- ordered Ge<sub>0.75</sub>Si<sub>0.25</sub> (#12), uniaxial [001] strain of +2%: Tersoff (force field) softest optical mode frequency at q = 0 (negative if unstable) 111.9 1/cm
- SnTiS<sub>4</sub> (#156), pressurized to 1.5 GPa: PBE+D3(BJ) volume per atom 19.8 A^3/atom
- CsCl-type PdLi (#221): SevenNet-l3i5 (machine-learned potential) VRH shear modulus G 19.69 GPa, E<sub>Hill</sub> 53.32 GPa, second-order elastic constant C<sub>11</sub> 66.57 GPa, second-order elastic constant C<sub>12</sub> 58.04 GPa, second-order elastic constant C<sub>44</sub> 47.14 GPa, Hill-averaged Poisson ratio 0.354
- Fe3Pd (P-6m2): PET-OMat-S (machine-learned potential) heat of formation 0.10 eV atom⁻¹
- hexagonal perovskite rubidium nickel chloride, (0001) in-plane biaxial strain of -2.25%, no out-of-plane cell relaxation: SevenNet-l3i5 (machine-learned potential) strain energy E<sub>s</sub> 3.994 meV atom⁻¹, ⟨σ<sub>∥</sub>⟩ (tension positive) -1.179 GPa
- SnSiO4 (Cmmm), +3% biaxial strain in the (001) plane: r2SCAN strain energy E<sub>s</sub> 21.91 meV atom⁻¹, ⟨σ<sub>∥</sub>⟩ (tension positive) 11.35 GPa
- Ti<sub>2</sub>TaHfSi<sub>4</sub> (#47): PBE volume per atom 15.7 A^3/atom
- cubic lead hafnate (#221): r2SCAN electron effective mass 0.29 m₀